Computed values

According to DFT (PBEsol), the (100) surface of Fe2Ni (C2/m) (6.1 Å film) has a mean NN distance of 2.431 Å, a z_max − z_min of the slab's atomic positions of 4.198 Å and a minimum atomic pair distance r_min of 2.423 Å. According to DFT (PBE), rhombohedral Be₃ZnSTe₃ (R3m) has a D_calc of 4.781 g/cc, a mean NN distance of 2.321 Å, a cell parameter a of 7.915 Å, a unit-cell edge length c of 9.743 Å and an average distance d_avg from Te to the 4 nearest atoms of 2.492 Å. According to DFT (PBE), a sheet of ZrMoSe4 (Cm) (2 layers) has a work function of 5.65 eV. At the DFT (PBEsol) level, a neutral vacancy on the nickel sublattice (V_Ni) (next to 3 Ni and 3 Se) in trigonal CuNiSe₂ (P3m1) (36-atom cell) shows a density of states within about 0.4 eV of the Fermi energy of 0.560 states/eV per atom. According to DFT (PBE), the (112̄0) facet of trigonal ordered Mg₀.₅Zn₀.₅O (P3m1) (9.9 Å film) has a computed VBM–CBM gap of 2.07 eV. Experiment gives Mg0.5Zn0.5O (alloy) a band gap of 4.5 eV (film). According to DFT (PBE), monoclinic TiSi₂ (C2/c) has a density of states within about 0.4 eV of the Fermi energy of 0.281 states/eV per atom. According to SevenNet-l3i5 (machine-learned potential), the (010) facet of orthorhombic TiNbO₄ (Cmmm) (6.8 Å film) has a surface energy σ of 0.53 J m-2. At the DFT (PBE) level, a neutral vacancy on the scandium sublattice (V_Sc) in rhombohedral In₂ScGaO₆ (R3) (40-atom cell) shows a net spin magnetization integrated over the cell of 3 μ_B and a maximum site-projected spin moment of 0.452 μ_B. According to DFT (r2SCAN), GeSi7 (R3) has a cell parameter a of 9.448 Å and a unit-cell edge length c of 5.778 Å. At the revTPSS level, phosphorus on the selenium site (P_Se) (6-fold site) in rhombohedral Bi₃Se₄ (R3̄m) (6.25% P) (remark: doubtful) shows a density of states within about 0.4 eV of the Fermi energy of 0.286 states/eV per atom. According to DFT (PBE), the (112̄0) facet of rhombohedral Ti₂NP (R3̄m) (9.5 Å film) (remark: doubtful) has a density of states within about 0.2 eV of the Fermi energy of 0.373 states/eV per atom. According to r²SCAN+D3(BJ), TiMo3Te8 (Pm) has a density of states within about 0.4 eV of the Fermi energy of 0.442 states/eV per atom.